Relaxed structures from a DFT study of these cases:
- an O vacancy with added NH near the interface of Al2O3 on Si(001)
- an O vacancy near the interface of Al2O3 on Si(001)

They can include metastable forms and reference structures, such as a clean host or a free molecule. Learned potentials proposed many of the starting structures, and made any amorphous part.

A periodic cell (Al54H5NO92Si104, charge -2), relaxed in r2SCAN:
256
Lattice="10.8885 0 0 0 10.8885 0 0.0498 0.3116 31.9149" pbc="T T T"
O 1.451 4.25 0.03
O 4.037 7.094 0.107
Si 0.238 5.303 0.541
Si 6.004 10.436 0.512
Si 8.367 2.585 0.567
Si 5.107 5.924 0.552
Si 10.697 0.447 0.707
Si 2.56 3.2 0.719
Si 3.047 8.255 0.731
Si 7.735 8.771 0.662
Si 1.385 6.966 1.825
Si 6.87 1.341 1.859
Si 9.565 4.173 1.889
Si 6.802 6.978 1.859
Si 9.496 9.705 1.905
Si 1.429 1.56 1.979
Si 4.105 4.35 2.005
Si 4.313 9.683 2.017
Si 2.845 0.163 3.247
Si 5.514 2.843 3.168
Si 8.206 5.598 3.178
Si 0.037 8.317 3.19
Si 10.891 2.864 3.339
Si 2.708 5.669 3.331
Si 8.211 0.145 3.369
Si 5.542 8.272 3.392
Si 4.158 1.542 4.62
Si 6.858 4.222 4.561
Si 9.559 6.962 4.582
Si 1.421 9.68 4.568
Si 9.567 1.51 4.708
Si 1.381 4.255 4.664
Si 4.106 6.965 4.699
Si 6.883 9.647 4.727
Si 0.076 0.135 5.973
Si 5.489 0.166 6
Si 2.774 2.878 5.974
Si 8.195 2.897 5.993
Si 0.019 5.624 5.985
Si 5.494 5.566 5.958
Si 2.749 8.345 5.994
Si 8.251 8.285 6.024
Si 1.418 1.506 7.345
Si 4.135 4.23 7.333
Si 6.851 6.925 7.347
Si 9.612 9.674 7.348
Si 6.854 1.523 7.364
Si 9.562 4.253 7.355
Si 1.4 6.973 7.354
Si 4.114 9.691 7.359
Si 2.758 0.149 8.712
Si 8.243 0.152 8.687
Si 0.04 2.865 8.685
Si 5.48 2.882 8.691
Si 2.78 5.597 8.676
Si 8.212 5.599 8.716
Si 0.059 8.332 8.709
Si 5.488 8.306 8.683
Si 4.129 1.514 10.04
Si 1.409 4.234 10.033
Si 6.877 9.666 10.036
Si 9.58 1.51 10.09
Si 6.852 4.224 10.06
Si 4.139 6.94 10.065
Si 9.57 6.995 10.053
Si 1.396 9.681 10.095
Si 5.532 0.178 11.349
Si 2.752 2.848 11.37
Si 8.179 2.857 11.425
Si 0.051 5.627 11.352
Si 5.541 5.605 11.419
Si 2.759 8.29 11.401
Si 8.215 8.324 11.429
Si 0.038 0.15 11.469
Si 4.185 9.682 12.648
Si 4.166 4.176 12.682
Si 9.54 4.305 12.686
Si 1.426 1.521 12.801
Si 6.834 1.485 12.828
Si 1.382 6.939 12.778
Si 6.916 6.946 12.831
Si 9.52 9.692 12.849
Si 10.872 2.961 13.994
Si 2.823 5.521 13.982
Si 5.521 8.386 14.039
Si 2.872 10.99 14.034
Si 5.452 2.857 14.148
Si 10.879 8.282 14.147
Si 8.278 5.573 14.21
Si 8.146 0.16 14.268
Si 4.152 6.967 15.243
Si 1.448 4.194 15.342
Si 1.448 9.676 15.346
Si 4.109 1.468 15.545
Si 9.524 1.72 15.468
Si 6.827 4.196 15.519
Si 9.595 6.951 15.675
Si 6.719 9.635 15.66
Si 0.471 0.624 16.367
Si 2.161 2.287 16.528
Si 5.693 5.908 16.627
Si 2.674 8.137 16.59
Si 0.524 5.815 16.726
Si 7.981 2.764 17.017
Si 7.954 8.101 17.011
Si 5.572 0.385 17.067
H 7.865 0.512 17.164
O 1.584 7.016 17.18
O 6.841 6.9 17.337
N 7.154 1.183 17.461
H 4.887 5.362 17.739
H 0.145 0.338 17.804
O 3.583 8.731 17.784
O 2.184 2.375 18.209
O 0.426 5.054 18.191
O 8.49 8.793 18.382
O 8.274 3.392 18.466
O 5.152 0.425 18.728
Al 1.601 0.868 19.231
Al 1.073 3.636 19.203
O 1.498 10.04 19.291
Al 7.026 0.887 19.403
Al 3.712 8.293 19.439
O 2.512 4.686 19.57
O 5.409 7.633 19.615
O 8.792 0.609 19.668
O 0.344 2.072 19.678
Al 1.16 6.061 19.704
O 5.439 4.705 19.831
O 7.926 5.632 19.865
Al 8.647 9.642 19.937
Al 6.264 6.179 20.005
O 2.245 7.485 20.009
Al 7.627 3.793 20.122
O 10.69 7.218 20.077
O 6.588 2.305 20.312
Al 0.859 8.788 20.35
O 6.896 10.171 20.318
Al 4.415 0.236 20.389
O 2.866 1.071 20.494
Al 9.846 1.623 20.637
Al 3.91 4.437 20.553
O 0.298 4.693 20.566
Al 9.128 6.645 20.695
O 4.263 9.428 20.694
O 10.174 9.622 20.82
Al 5.996 8.74 20.963
O 8.087 8.118 21.087
O 9.077 3.157 21.166
O 4.13 3.047 21.621
O 6.119 6.615 21.779
O 5.217 0.745 21.913
Al 2.805 1.913 22.044
Al 5.851 2.51 22.048
O 3.413 5.503 21.993
O 10.623 0.943 22.054
O 6.93 4.063 22.058
Al 10.439 4.442 22.124
O 1.385 9.218 22.119
O 9.093 5.708 22.233
O 1.519 3.121 22.381
Al 10.656 10.045 22.517
Al 4.661 6.471 22.737
O 6.204 9.147 22.734
O 7.366 1.676 22.905
Al 8.213 8.452 22.881
Al 6.66 10.941 22.897
Al 8.325 3.129 22.966
Al 2.178 4.653 22.961
O 0.723 5.61 23.056
Al 7.225 5.587 23.085
O 10 8.314 23.192
O 2.186 0.906 23.339
O 3.986 7.964 23.264
O 8.341 10.222 23.259
O 10.07 3.184 23.447
Al 2.432 8.768 23.411
Al 0.434 1.83 23.51
Al 10.906 6.993 23.945
O 5.295 2.74 23.969
O 5.487 5.583 23.986
O 7.654 7.161 23.955
O 7.952 4.36 24.308
Al 4.985 9.183 24.274
O 10.754 10.823 24.252
O 2.995 4.132 24.415
O 5.729 10.838 24.497
O 1.469 7.842 24.578
Al 4.752 4.215 24.702
O 3.202 9.759 24.73
Al 9.135 10.49 24.838
Al 2.148 0.456 25.092
Al 5.078 1.435 25.092
O 1.045 2.073 25.298
O 10.252 6.165 25.359
Al 8.874 5.066 25.593
Al 7.403 7.685 25.644
O 5.714 8.299 25.648
O 3.45 1.585 25.713
O 8.555 9.054 25.706
Al 2.319 3.181 25.855
O 8.554 0.618 26.185
Al 2.008 8.451 26.196
O 7.722 6.104 26.445
O 1.44 10.233 26.444
O 4.488 4.349 26.483
O 1.853 4.935 26.523
O 5.88 2.028 26.568
O 9.875 4.226 26.813
O 3.476 7.446 26.764
Al 0.288 5.751 26.913
Al 3.387 5.71 27.067
Al 7.36 1.384 27.185
O 0.805 7.53 27.178
Al 5.191 8.119 27.422
Al 8.228 9.762 27.367
O 2.729 2.914 27.748
Al 4.725 2.874 27.683
O 7.254 8.295 27.686
Al 0.416 10.865 27.762
Al 9.683 2.985 28.006
O 9.937 9.729 27.956
O 7.968 2.661 28.183
Al 7.62 6.594 28.174
O 7.055 10.898 28.22
O 10.615 1.521 28.346
O 5.657 6.549 28.267
O 4.69 9.441 28.375
O 9.446 6.889 28.523
Al 10.647 8.14 28.479
O 0.528 5.233 28.677
O 4.43 1.364 28.776
Al 1.911 4.202 28.924
O 3.318 5.29 28.852
O 1.807 10.947 28.942
Al 2.701 1.553 28.961
O 5.604 3.79 28.955
Al 5.456 10.763 29.136
O 7.967 5.233 29.296
Al 5.004 5.413 29.431
Al 7.285 3.647 29.544
Al 9.823 5.417 29.628
O 9.918 3.527 29.686
O 1.642 2.692 29.909
O 0.576 8.599 29.871
Al 10.842 2.08 30.216
Al 1.408 9.951 30.396
O 5.709 10.927 30.847
O 0.4 0.432 31.046
O 5.531 5.561 31.044
O 7.548 3.164 31.157
O 10.312 6.028 31.166
H 8.199 8.71 31.185
H 3.422 2.891 31.545
O 2.64 9.607 31.496
O 9.789 1.991 31.879

A periodic cell (Al54H5NO92Si104), relaxed in r2SCAN:
256
Lattice="10.8885 0 0 0 10.8885 0 0.0498 0.3116 31.9149" pbc="T T T"
O 1.452 4.248 0.027
O 4.033 7.094 0.102
Si 8.367 2.58 0.545
Si 0.237 5.298 0.52
Si 5.104 5.922 0.528
Si 6.002 10.433 0.489
Si 7.734 8.766 0.632
Si 10.693 0.439 0.678
Si 2.562 3.192 0.688
Si 3.041 8.257 0.709
Si 6.863 1.34 1.837
Si 1.381 6.965 1.801
Si 6.803 6.977 1.833
Si 1.429 1.553 1.95
Si 9.564 4.168 1.868
Si 9.49 9.697 1.879
Si 4.102 4.344 1.978
Si 4.31 9.682 1.994
Si 5.513 2.843 3.147
Si 2.84 0.16 3.226
Si 8.205 5.594 3.154
Si 0.032 8.317 3.168
Si 8.204 0.139 3.344
Si 0.006 2.859 3.315
Si 2.706 5.664 3.306
Si 5.541 8.273 3.367
Si 6.856 4.222 4.537
Si 1.415 9.679 4.544
Si 4.152 1.542 4.593
Si 1.38 4.252 4.638
Si 9.556 6.961 4.556
Si 9.564 1.505 4.676
Si 4.104 6.964 4.668
Si 6.878 9.646 4.703
Si 5.492 5.566 5.943
Si 0.07 0.131 5.958
Si 5.486 0.163 5.984
Si 2.769 2.88 5.961
Si 8.192 2.897 5.973
Si 0.018 5.618 5.967
Si 2.747 8.343 5.975
Si 8.244 8.287 6.008
Si 1.411 1.504 7.327
Si 6.845 1.529 7.345
Si 4.133 4.232 7.318
Si 9.558 4.25 7.337
Si 6.846 6.926 7.332
Si 1.396 6.972 7.333
Si 4.11 9.688 7.34
Si 9.606 9.673 7.335
Si 2.754 0.146 8.707
Si 8.231 0.154 8.676
Si 0.034 2.867 8.682
Si 5.476 2.89 8.695
Si 2.778 5.598 8.671
Si 8.206 5.593 8.711
Si 0.055 8.33 8.706
Si 5.482 8.309 8.682
Si 4.119 1.516 10.035
Si 1.409 4.236 10.023
Si 9.567 6.986 10.046
Si 6.864 9.679 10.027
Si 9.564 1.511 10.077
Si 6.846 4.234 10.068
Si 4.134 6.94 10.063
Si 1.395 9.678 10.09
Si 5.52 0.182 11.362
Si 2.747 2.856 11.387
Si 8.174 2.859 11.438
Si 0.05 5.617 11.361
Si 5.531 5.614 11.445
Si 2.762 8.294 11.417
Si 8.209 8.334 11.423
Si 0.019 0.143 11.461
Si 4.171 4.169 12.709
Si 9.542 4.299 12.698
Si 4.178 9.692 12.671
Si 1.383 1.528 12.792
Si 6.825 1.487 12.84
Si 1.383 6.931 12.78
Si 6.896 6.994 12.839
Si 9.518 9.684 12.847
Si 2.823 5.516 14.011
Si 2.822 10.994 14.033
Si 10.83 2.945 14.059
Si 5.524 8.438 14.114
Si 5.456 2.853 14.198
Si 8.277 5.607 14.191
Si 10.877 8.277 14.162
Si 8.144 0.146 14.275
Si 4.152 6.97 15.262
Si 1.438 4.186 15.366
Si 1.433 9.672 15.365
Si 4.062 1.432 15.545
Si 9.491 1.643 15.524
Si 6.881 4.226 15.507
Si 9.595 6.948 15.677
Si 6.772 9.698 15.739
Si 0.45 0.593 16.422
Si 2.145 2.274 16.573
Si 5.705 5.898 16.629
Si 2.671 8.134 16.615
Si 0.511 5.804 16.751
Si 8.011 2.788 17.037
Si 7.975 8.098 17.033
Si 5.516 0.396 17.112
O 1.564 7.018 17.154
O 6.853 6.904 17.295
N 6.735 1.631 17.578
H 4.916 5.323 17.737
H 0.132 0.3 17.848
O 3.593 8.707 17.798
H 6.104 2.336 17.992
O 2.194 2.35 18.238
O 0.425 5.04 18.199
O 8.526 8.742 18.403
O 8.382 3.404 18.474
O 5.1 0.3 18.756
Al 1.037 3.625 19.246
Al 1.612 0.848 19.283
O 1.508 10.023 19.277
Al 7.01 0.861 19.442
Al 3.741 8.25 19.455
O 8.775 0.596 19.609
O 2.479 4.661 19.604
O 5.447 7.614 19.583
O 0.335 2.042 19.678
Al 1.153 6.046 19.748
O 5.386 4.703 19.808
O 7.921 5.61 19.874
Al 8.649 9.617 19.942
Al 6.253 6.143 20.023
O 2.251 7.464 19.997
Al 7.697 3.771 20.148
O 10.693 7.211 20.097
O 6.6 2.311 20.314
O 6.905 10.139 20.323
Al 0.866 8.778 20.355
Al 4.395 11.051 20.444
O 2.867 1.036 20.534
Al 9.836 1.579 20.634
Al 3.888 4.427 20.578
O 0.245 4.684 20.564
Al 9.133 6.617 20.716
O 4.272 9.354 20.743
O 10.18 9.631 20.807
Al 6.028 8.679 20.988
O 8.095 8.098 21.098
O 9.091 3.114 21.182
O 4.129 3.031 21.628
O 6.103 6.631 21.774
O 5.241 0.723 21.908
O 3.41 5.499 22.006
O 10.626 0.925 22.051
Al 2.788 1.925 22.061
Al 5.853 2.501 22.057
O 6.94 4.058 22.054
O 1.389 9.21 22.115
Al 10.459 4.413 22.156
O 9.094 5.674 22.246
O 1.505 3.141 22.364
Al 10.651 10.029 22.521
Al 4.659 6.464 22.754
O 6.227 9.13 22.751
O 7.37 1.665 22.905
Al 8.215 8.443 22.897
Al 6.673 10.926 22.908
Al 8.329 3.113 22.985
Al 2.18 4.653 22.983
O 0.726 5.608 23.059
Al 7.235 5.569 23.101
O 10.005 8.304 23.186
O 2.173 0.917 23.349
O 3.99 7.953 23.284
O 8.361 10.217 23.251
Al 2.439 8.765 23.413
Al 0.416 1.789 23.539
O 10.071 3.158 23.471
O 5.299 2.727 23.963
O 5.497 5.563 23.981
Al 10.91 6.99 23.953
O 7.662 7.143 23.961
O 7.951 4.341 24.319
Al 4.991 9.176 24.282
O 10.752 10.824 24.252
O 3 4.116 24.424
O 5.746 10.827 24.503
O 1.472 7.843 24.58
Al 4.761 4.2 24.707
O 3.216 9.772 24.711
Al 9.136 10.485 24.841
Al 2.167 0.447 25.099
Al 5.088 1.423 25.091
O 1.045 2.052 25.32
O 10.255 6.157 25.361
Al 8.875 5.059 25.597
Al 7.405 7.675 25.65
O 3.462 1.58 25.713
O 5.717 8.287 25.652
O 8.555 9.047 25.702
Al 2.32 3.165 25.861
O 8.567 0.613 26.189
Al 2.004 8.435 26.206
O 7.724 6.094 26.449
O 1.449 10.218 26.436
O 4.495 4.343 26.485
O 1.854 4.92 26.536
O 5.888 2.023 26.563
O 9.878 4.223 26.815
O 3.475 7.438 26.761
Al 0.287 5.742 26.916
Al 3.392 5.703 27.063
Al 7.364 1.374 27.18
O 0.805 7.518 27.187
Al 5.19 8.109 27.421
Al 8.233 9.752 27.367
O 2.733 2.9 27.742
Al 4.73 2.863 27.675
O 7.257 8.288 27.686
Al 0.415 10.862 27.738
Al 9.681 2.978 27.997
O 9.944 9.722 27.957
O 7.97 2.65 28.18
Al 7.62 6.587 28.174
O 7.056 10.889 28.215
O 10.621 1.518 28.337
O 5.66 6.542 28.265
O 4.685 9.427 28.379
O 9.443 6.883 28.529
Al 10.647 8.131 28.486
O 0.525 5.224 28.683
O 4.433 1.353 28.769
O 3.32 5.281 28.848
Al 2.704 1.541 28.949
Al 1.913 4.193 28.894
O 1.802 10.938 28.93
O 5.604 3.776 28.954
Al 5.457 10.755 29.117
O 7.964 5.224 29.297
Al 5.006 5.399 29.417
Al 7.285 3.637 29.53
Al 9.818 5.407 29.618
O 9.912 3.514 29.686
O 1.649 2.686 29.903
O 0.57 8.577 29.891
Al 10.851 2.071 30.182
Al 1.405 9.941 30.374
O 5.705 10.923 30.835
O 0.393 0.425 31.029
O 5.529 5.554 31.034
O 7.535 3.158 31.152
O 10.294 6.02 31.164
H 8.203 8.702 31.162
H 3.434 2.883 31.527
O 2.631 9.622 31.495
O 9.785 1.984 31.881

A periodic cell (Al54H5NO92Si104), relaxed in r2SCAN:
256
Lattice="10.8885 0 0 0 10.8885 0 0.0498 0.3116 31.9149" pbc="T T T"
O 1.447 4.241 0.04
O 4.033 7.096 0.109
Si 8.368 2.58 0.547
Si 0.234 5.293 0.527
Si 5.104 5.922 0.527
Si 6.002 10.429 0.491
Si 7.734 8.761 0.636
Si 10.695 0.441 0.675
Si 2.561 3.186 0.693
Si 3.038 8.257 0.713
Si 6.866 1.336 1.838
Si 1.381 6.961 1.805
Si 6.804 6.972 1.837
Si 9.565 4.163 1.879
Si 9.494 9.695 1.876
Si 1.43 1.548 1.956
Si 4.105 4.34 1.977
Si 4.31 9.68 2.001
Si 5.516 2.839 3.149
Si 2.84 0.157 3.236
Si 8.205 5.59 3.163
Si 0.033 8.314 3.17
Si 8.208 0.135 3.344
Si 0.011 2.853 3.325
Si 2.709 5.659 3.307
Si 5.543 8.267 3.372
Si 6.857 4.214 4.544
Si 4.158 1.541 4.6
Si 1.389 4.248 4.644
Si 9.559 6.958 4.563
Si 1.416 9.671 4.551
Si 9.568 1.494 4.683
Si 4.107 6.956 4.673
Si 6.884 9.641 4.706
Si 0.07 0.117 5.971
Si 5.492 0.158 5.987
Si 2.779 2.881 5.974
Si 8.197 2.887 5.978
Si 0.025 5.612 5.971
Si 5.494 5.558 5.951
Si 2.75 8.336 5.979
Si 8.248 8.282 6.017
Si 1.417 1.498 7.325
Si 4.146 4.229 7.343
Si 9.565 4.242 7.337
Si 6.849 6.918 7.337
Si 1.402 6.965 7.341
Si 4.115 9.683 7.34
Si 6.856 1.515 7.353
Si 9.608 9.659 7.358
Si 2.759 0.143 8.703
Si 8.23 0.141 8.701
Si 0.039 2.855 8.681
Si 5.5 2.877 8.71
Si 2.782 5.601 8.689
Si 8.214 5.583 8.713
Si 0.06 8.309 8.727
Si 5.487 8.306 8.683
Si 4.133 1.5 10.034
Si 1.408 4.224 10.023
Si 9.577 1.503 10.088
Si 6.879 4.22 10.085
Si 4.141 6.955 10.076
Si 9.568 6.958 10.068
Si 1.399 9.683 10.089
Si 6.86 9.659 10.051
Si 5.511 0.166 11.387
Si 2.76 2.847 11.369
Si 0.043 5.572 11.386
Si 5.548 5.61 11.429
Si 2.768 8.326 11.43
Si 8.214 8.312 11.442
Si 0.02 0.128 11.475
Si 8.214 2.847 11.474
Si 4.18 4.168 12.676
Si 1.371 6.944 12.742
Si 4.173 9.703 12.741
Si 1.416 1.517 12.779
Si 6.849 1.46 12.838
Si 9.591 4.245 12.797
Si 6.909 6.949 12.85
Si 9.508 9.678 12.866
Si 2.854 5.572 13.936
Si 2.788 0.145 14.103
Si 10.908 2.833 14.144
Si 5.492 2.877 14.144
Si 5.546 8.405 14.114
Si 8.27 5.557 14.242
Si 10.868 8.249 14.155
Si 8.136 11.015 14.312
Si 1.452 4.324 15.316
Si 4.154 6.964 15.26
Si 1.413 9.644 15.377
Si 4.179 1.458 15.545
Si 9.506 1.599 15.602
Si 6.874 4.157 15.558
Si 9.549 6.96 15.698
Si 6.716 9.668 15.754
Si 2.643 2.804 16.58
Si 5.665 5.836 16.623
Si 2.667 8.12 16.615
Si 10.829 10.891 16.645
Si 0.465 5.851 16.765
Si 5.6 0.431 17.149
Si 7.941 2.66 17.109
Si 7.895 8.069 17.072
O 1.54 7.034 17.174
O 6.795 6.846 17.314
H 0.809 0.829 17.508
N 6.977 1.326 17.538
H 10.019 10.007 17.498
H 4.824 5.257 17.697
O 3.581 8.686 17.799
O 2.169 2.46 18.079
O 0.395 5.049 18.186
O 8.373 3.371 18.488
O 8.432 8.661 18.47
O 5.002 0.322 18.702
Al 1.611 0.822 19.229
Al 1.008 3.656 19.224
O 1.444 10.01 19.244
Al 7.074 0.921 19.377
Al 3.731 8.27 19.464
O 0.369 2.048 19.618
O 2.477 4.663 19.566
O 5.432 7.632 19.608
O 8.821 0.592 19.658
O 5.373 4.731 19.793
Al 1.154 6.058 19.753
O 7.914 5.62 19.863
Al 6.25 6.16 20.031
O 2.244 7.473 20.008
Al 8.624 9.634 19.959
Al 7.682 3.773 20.134
O 10.682 7.206 20.084
O 6.602 2.311 20.318
O 6.877 10.191 20.29
Al 4.423 0.206 20.397
Al 0.843 8.775 20.356
O 2.868 1.069 20.461
Al 9.873 1.609 20.623
Al 3.882 4.439 20.564
O 0.264 4.685 20.564
Al 9.107 6.648 20.701
O 4.256 9.4 20.726
O 10.161 9.604 20.821
Al 6.013 8.736 20.966
O 8.063 8.123 21.105
O 9.105 3.135 21.171
O 4.126 3.041 21.607
O 6.109 6.606 21.786
O 5.209 0.744 21.913
O 10.665 0.932 22.022
Al 2.803 1.909 22.031
Al 5.851 2.509 22.041
O 6.943 4.061 22.047
O 3.396 5.503 21.994
Al 10.433 4.434 22.142
O 1.383 9.213 22.106
O 9.087 5.701 22.231
O 1.518 3.124 22.362
Al 10.65 10.037 22.514
Al 4.652 6.464 22.745
O 6.209 9.147 22.735
O 7.362 1.674 22.906
Al 8.205 8.453 22.899
Al 6.657 10.941 22.899
Al 8.324 3.118 22.979
Al 2.171 4.647 22.973
O 0.717 5.607 23.049
Al 7.222 5.58 23.091
O 9.996 8.312 23.191
O 8.345 10.227 23.248
O 2.191 0.904 23.328
O 3.986 7.958 23.268
Al 2.434 8.767 23.402
Al 0.433 1.807 23.512
O 10.071 3.165 23.455
Al 10.904 6.993 23.945
O 5.291 2.739 23.956
O 5.485 5.573 23.985
O 7.652 7.153 23.961
O 10.744 10.837 24.233
O 7.952 4.354 24.308
Al 4.986 9.181 24.273
O 2.991 4.133 24.424
O 5.736 10.834 24.498
O 1.469 7.842 24.569
Al 4.753 4.208 24.703
O 3.207 9.762 24.716
Al 9.131 10.496 24.831
Al 2.167 0.451 25.082
Al 5.086 1.433 25.081
O 1.051 2.057 25.296
O 10.255 6.16 25.356
Al 8.871 5.067 25.591
Al 7.401 7.684 25.648
O 5.713 8.297 25.648
O 3.46 1.582 25.703
O 8.553 9.057 25.698
Al 2.322 3.165 25.851
O 8.566 0.62 26.187
Al 2.005 8.445 26.19
O 7.724 6.103 26.447
O 1.442 10.228 26.426
O 4.494 4.347 26.482
O 5.886 2.028 26.558
O 1.851 4.916 26.552
O 9.873 4.229 26.812
O 3.473 7.443 26.755
Al 0.283 5.75 26.912
Al 3.394 5.709 27.058
Al 7.361 1.379 27.176
O 0.804 7.527 27.179
Al 5.187 8.117 27.416
Al 8.233 9.76 27.362
O 2.737 2.897 27.731
Al 4.732 2.869 27.672
O 7.256 8.295 27.681
Al 0.414 10.869 27.731
Al 9.676 2.984 27.994
O 9.944 9.73 27.957
O 7.966 2.654 28.181
Al 7.619 6.595 28.172
O 7.055 10.894 28.214
O 10.622 1.526 28.331
O 5.659 6.549 28.262
O 4.683 9.43 28.381
O 9.441 6.894 28.533
Al 10.649 8.138 28.481
O 0.518 5.234 28.681
O 4.436 1.358 28.771
O 3.32 5.285 28.841
Al 2.706 1.546 28.944
Al 1.91 4.199 28.862
O 1.802 10.943 28.926
O 5.604 3.781 28.953
Al 5.457 10.758 29.116
O 7.963 5.23 29.296
Al 5.004 5.404 29.412
Al 7.286 3.643 29.531
Al 9.816 5.415 29.618
O 9.909 3.519 29.684
O 1.651 2.698 29.891
O 0.571 8.581 29.887
Al 10.856 2.079 30.175
Al 1.408 9.945 30.369
O 5.706 10.92 30.838
O 0.398 0.433 31.026
O 5.525 5.558 31.031
O 7.536 3.167 31.156
O 10.291 6.015 31.172
H 8.202 8.695 31.166
H 3.426 2.872 31.53
O 2.624 9.623 31.502
O 9.786 1.987 31.882
